[HISS] O vacancy with 2 added F atoms near the monoclinic HfO₂(001)/amorphous SiO₂ interface, d_int = 0.6 Å (in a-SiO₂, from interface #1) (remark: one site in one model; not checked against measurements): Eb relative to 2 free F atoms (positive if bound), at fixed charge q = +2 = 4.71 eV, Eb relative to 2 free F atoms (positive if bound), at fixed charge q = +1 = 8.51 eV, Eb relative to 2 free F atoms (positive if bound), at fixed charge q = 0 = 11.26 eV, Eb relative to 2 free F atoms (positive if bound), at fixed charge q = -1 = 11.03 eV, Eb relative to 2 free F atoms (positive if bound), at fixed charge q = -2 = 12.22 eV, binding energy (positive if bound) relative to 2 free F atoms (Fermi level at the VBM of monoclinic HfO2) = 4.71 eV